Computed values

Crystal; Symmetry; Method; Remark; Energy of formation [eV/atom]
HfZrMo2N4; P2/m; GGA-PBEsol; -; -1.07
Ge3Sn3S2Se4; P-3m1; MS-B86bl; doubtful: it includes the strain energy of another functional's geometry; -0.19
Hf2Ta3N4; P-3m1; SevenNet-0 (machine-learned potential); -; -1.25
Au2HgTe2; Pmmn; PET-OMat-S (machine-learned potential); -; -0.02
W2OF8; C2/m; r²SCAN; doubtful: it includes the strain energy of another functional's geometry; -2.65
RbLiI2; Cmcm; LDA; -; -1.72
MgCd3Se2Te2; Amm2; r²SCAN; -; -0.80
AgNi4Zn5; P4/mmm; LAK; doubtful: it includes the strain energy of another functional's geometry; -0.12
LaIrIn2; Cmcm; MACE-MPA-0 (machine-learned potential); -; -0.59
Mg3CdS3Se; Cm; HSE; -; -1.34
KSnSe3; P-1; r²SCAN; -; -0.76
Y3AuAg2; P-3m1; BEEF-vdW; -; -0.49
CuAuCdSnTe4; I-4; GGA-PBEsol; -; -0.14
Ag4Pb2S2Te3Se; P1; HSE; -; -0.14
Pd3CuZn2; P4/mmm; LDA; -; -0.45
BaAg2Ge2; I4/mmm; HSE; doubtful: it includes the strain energy of another functional's geometry; -0.33